First-principles data

near-interface Ga dangling bond (three N neighbours) with an extra F, Si3N4 on polar-face GaN, in the GaN, 0.6 Å away from interface 1 with Si3N4, gallium face (0001) | HISS (remark: one site in one model; a metastable level in HSE06; the glass itself may hold the carrier; a lower structure may be missing; the passivant also bonds to other atoms; involves a charge at which the stack's own anions bond to each other; the carrier is trapped on other atoms nearby; the same calculation in HSE06 missed its lab check) | E(+2/0) − EV, with EV of GaN 0.96 eV
O vacancy with 2 H atoms added near the interface between Al2O3 and GaN(0001), 4.8 Å into amorphous Al2O3 from interface 1 (Ga face, (0001), of GaN) | TASK (remark: one site in one model; the same calculation in HSE06 missed its lab check) | E(+2/0) − EV, with EV of GaN 2.08 eV
interstitial H near the interface of Al2SiO5 on GaN(0001), 1.8 Å into the amorphous Al2SiO5 from interface 1, the Ga face, (0001), of GaN against Al2SiO5, bonded to 1 O at charge +1, bonded to 1 Si at charge -1 | r²SCAN (remark: one site in one model; includes a wider rearrangement of the stack; not converged with the cell's size; its depth differs with its charge; the same calculation in HSE06 missed its lab check) | E(+1/-1) − EV, with EV of GaN 2.27 eV
Ga_Si near the SiO2/GaN polar-face interfaces, 5.7 Å from the N-face GaN (000-1) interface (interface 2) into the amorphous SiO2, bonded to 4 O | TASK (remark: one site in one model; the same calculation in HSE06 missed its lab check) | E(0/-1) − EV, with EV of GaN 0.05 eV
single aluminum vacancy near the interface of fully strained Al0.25Ga0.75N on (0001)-oriented GaN, 1.6 Å into Al0.25Ga0.75N from interface 1, Ga-face (0001) GaN against Al0.25Ga0.75N, site bonded to 4 N | HISS (remark: one site in one model; a metastable level in HSE06; a broken-symmetry spin state; the same calculation in HSE06 missed its lab check) | E(+1/0) − EV, with EV of GaN 1.47 eV
single aluminum vacancy near the interface of fully strained Al0.5Ga0.5N on (0001)-oriented GaN, in Al0.5Ga0.5N, 1.0 Å from interface 2 (GaN (000-1), N face, against Al0.5Ga0.5N), 4 N neighbours | r²SCAN (remark: one site in one model; a metastable level in HSE06; the defect moves or rebonds away from this site; not converged with the cell's size; the same calculation in HSE06 missed its lab check) | E(+3/+2) − EV, with EV of GaN 0.38 eV
nitrogen vacancy (V_N) in the vicinity of the HfO2/GaN(0001) interface, in the GaN, 1.5 Å away from interface 1 with HfO2, gallium face (0001) | HSE06 (remark: one site in one model; the defect moves or rebonds away from this site; includes a wider rearrangement of the stack; this method missed its lab check) | E(+3/+1) − EV, with EV of GaN 1.68 eV